HSE06 run on H at an interstitial site in amorphous In-Ga oxide (In:Ga = 1:5 at. ratio), Fermi level at the conduction band minimum, against ½H2 (remark: a learned potential made the glass; the activation energy is too high, to judge by measurements) finished: sample-to-sample σ of the lowest-site formation energy plus long-range migration barrier, q = +1 = 0.12 eV